First-principles data

Compound	Case	Method	Remark	Shift of the valence band edge on doping (aligned at the host's cores) [eV]	Spectral weight kept by the valence band edge [%]	Share of the valence band edge on F [%]	Spin splitting of the valence band edge (minority minus majority) [eV]	Shift of the conduction band edge on doping (aligned at the host's cores) [eV]	Spectral weight kept by the conduction band edge [%]
2H-MoS2 (P63/mmc) with F on 1% of the S sites (3.7×10²⁰ cm⁻³)	bulk layered crystal, periodic array of neutral dopants, at the undoped r2SCAN+rVV10 lattice, site symmetry m, no spin-orbit coupling	LAK on r2SCAN+rVV10 geometries	not checked against measurements; another form is close in energy, and other methods may prefer it	-0.006	98	0.1	0.010	-0.010	88